Calculated properties

formula & symmetry & method & clamped-ion dielectric permittivity ε(∞) & refraction index & optical anisotropy Δn & reflectance R (hν < E$_g$) & electronic polarizability volume [Å³ per formula unit] \\
\hline
monoclinic CaCuCrS$_3$ & P2$_1$/m & HSE & 7.24 & 2.69 & 0.361 & 0.210 & 17.3 \\